Calculated properties

CrCuO2 [R-3m], start: r²SCAN by spin-polarised G0W0@r²SCAN -> margin from the conduction edge up to the lowest empty d level by G0W0 from r2SCAN 0.00 eV
B2FeO6Tl [R-3] by DFT-r2SCAN -> volume 10 Å³/atom
Sb8Te3 [R-3m] by r²SCAN+D4 -> shear modulus 22 GPa, Young's modulus 55 GPa
BaPd2InSn [P4/nmm] by DFT-r2SCAN -> volume 25 Å³/atom